Computed values

According to r²SCAN+U, Sr2CrUO6 in P21/c has a quadrupole coupling size (Cr) of 0.518 MHz and a highest NQR line (Cr) of 0.270 MHz.
According to r²SCAN+rVV10, KLaSnSe4 in P21 has a quadrupole coupling size (La) of 31.3 MHz, a highest NQR line (La) of 6.67 MHz, a field gradient Vzz (Sn) of -5.34 ×10²¹ V/m² and a field gradient's asymmetry (Sn) of 0.91.